Cu2BaF8 in C2, no. 5 was studied in r²SCAN + spin-orbit coupling (remark: The undoped crystal's own electrons and holes change the coefficient by 10 μV/K or more up to 10¹⁹ per cm³ at 900 K, and the second set's often at heavier doping and lower temperature too. Those values hang on the gap, and on giving electrons and holes the same relaxation time. r2SCAN usually makes a gap too narrow. HSE06 gives these bands a gap of 3.42 eV; The holes are so heavy that they may hop rather than move in bands, which the calculation assumes), where its 600 K thermoelectric power (TEP) without doping equals 214 uV/K and its 900 K thermoelectric power (TEP) without doping equals 220 uV/K.
Within r²SCAN, the Ca 2p core level of WCaO4 in I4_1/a, no. 88 (reference: calcium, in space group 225) is found to have a binding energy with respect to the top of the valence band of 344.12 eV, a XPS chemical shift of -2.08 eV, an initial-state core-level shift of -4.94 eV and a final-state contribution to the core-level shift of 2.86 eV.